With derived from G0W0 with the Wannier-Mott model (from r2SCAN), we obtain for alpha-TiNBr (Pmmn, no. 59) a computed absolute difference between the optical band gap and 3.1 eV of 1.65 eV.